Computed values

[HSE06] Zn2SiO4-V, Zn-site Cu (site 2 of 3), 1/8 substitution: substitutional energy = 1.85 eV
[r²SCAN+rVV10] anatase (TiO2), Ti-site Rh, 1/10 substitution: substitutional energy = 8.80 eV
[optB86b-vdW] AuInSn (P63mc), Zn substituting for Au, 1 in 8 (remark: doubtful: it includes the strain energy of another functional's geometry): substitutional energy = 0.54 eV
[HSE06] Ge1 Mo4 Si2 V1 (No. 15), Ge-site Al, 1/4 substitution: substitutional energy = -0.36 eV
[PBEsol] Hf1 O3 Ra1 (No. 221), Ra-site Sr, 1/8 substitution: substitutional energy = -0.15 eV
[r2SCAN] Cd5 Mg1 Te7 Zn1 (No. 160), Te-site S (site 5 of 7), 1/21 substitution: substitutional energy = -0.54 eV
[PET-OMAD-S (machine-learned potential)] In1 P1 S2 Se2 (No. 1), In-site Zn, 1/6 substitution: substitutional energy = 0.34 eV
[PBEsol] Ir7 Ti1 (No. 225), Ir-site Rh (next to 10 Ir and 2 Ti), 1/28 substitution: substitutional energy = -0.05 eV
[LDA] In1 N3 Sc2 (No. 10), In-site Hg, 1/4 substitution (remark: doubtful: it includes the strain energy of another functional's geometry): substitutional energy = 2.96 eV
[r2SCAN] rhombohedral BiFeO3 (No. 161), Fe-site Na, 1/8 substitution: substitutional energy = 1.74 eV
[N12] As1 Nb3 Te3 (No. 176), Te-site Se, 1/18 substitution (remark: doubtful: it includes the strain energy of another functional's geometry): substitutional energy = -0.50 eV
[rev-vdW-DF2] Pd1 Te2 (No. 164), Pd-site Al, 1/9 substitution: substitutional energy = -0.07 eV
[PBEsol] Ag1 Cl6 Fr2 Sc1 (No. 139), Cl-site O, 1/18 substitution: substitutional energy = 1.60 eV
[r2SCAN] wurtzite ZnTe (P63mc), Bi substituting for Zn, 1 in 18: substitutional energy = 2.79 eV
[LDA] CaC2-III (C2/m), B substituting for C (5-fold site), 1 in 16 (remark: doubtful: it includes the strain energy of another functional's geometry): substitutional energy = 2.49 eV
[r²SCAN+SOC] Ag1 Cu2 I4 (No. 82), I-site Te, 1/20 substitution (remark: doubtful: it includes the strain energy of another functional's geometry): substitutional energy = 1.08 eV
[LDA] Ba1 Cl1 N3 (No. 11), N-site P (3-fold site), 1/18 substitution (remark: doubtful: it includes the strain energy of another functional's geometry): substitutional energy = 1.45 eV
[PBEsol] LiBaPO4 (Cc), Si substituting for P, 1 in 6: substitutional energy = 2.05 eV
[mBEEF] Ca6IrAg5 (C2/m), Pd substituting for Ag (next to 8 Ca), 1 in 15 (remark: doubtful: it includes the strain energy of another functional's geometry): substitutional energy = -0.69 eV
[r²SCAN+rVV10] Ba2FeWO6 double perovskite (No. 225), Fe-site Cu, 1/4 substitution (remark: doubtful: the run may have ended in a false, metastable or unconverged electronic or spin state): substitutional energy = 1.41 eV
[MACE-MPA-0 (machine-learned potential)] Al2 Ru1 (No. 139), Al-site Be, 1/18 substitution: substitutional energy = 0.64 eV
[PET-OMat-S (machine-learned potential)] Cr3Mn3Te8 (R-3m), Se substituting for Te (next to 3 Cr and 1 Mn), 1 in 16: substitutional energy = -0.44 eV
[r2SCAN] half-Heusler TaCoSn, Sn-site P, 1/8 substitution: substitutional energy = -0.11 eV
[HSE06] V5S4 (I4/m), C substituting for S, 1 in 12: substitutional energy = 2.29 eV
[N12] hexagonal Nb5Si3, Si-site Re, 1/12 substitution (remark: doubtful: it includes the strain energy of another functional's geometry): substitutional energy = 2.56 eV
[r²SCAN+rVV10] ScZrBi (I4/mmm), Nb substituting for Zr, 1 in 10: substitutional energy = 0.49 eV
[r²SCAN+SOC] ordered Hf0.5Ti0.5Al (No. 123), Hf-site Zr, 1/8 substitution (remark: doubtful: it includes the strain energy of another functional's geometry): substitutional energy = -0.17 eV
[PET-OMAD-S (machine-learned potential)] Cd1 Cu2 Ge1 Se2 Te2 (No. 5), Ge-site Pb, 1/4 substitution: substitutional energy = 0.42 eV
[PET-OMat-S (machine-learned potential)] Bi1 La2 Te1 (No. 166), Te-site Se, 1/7 substitution: substitutional energy = -0.55 eV
[MACE-MPA-0 (machine-learned potential)] Al2 B2 Ca1 O7 (No. 155), Al-site Ge, 1/8 substitution: substitutional energy = 4.94 eV
[HSE06] Co2 Ge2 Pd1 Pt1 (No. 99), Ge-site Al (next to 4 Co, 1 Pd and 4 Pt), 1/8 substitution (remark: doubtful: it includes the strain energy of another functional's geometry): substitutional energy = -1.67 eV
[rMS-RPBEl] Ga2 Mo1 Ti3 (No. 123), Ga-site In, 1/8 substitution (remark: doubtful: it includes the strain energy of another functional's geometry): substitutional energy = 0.76 eV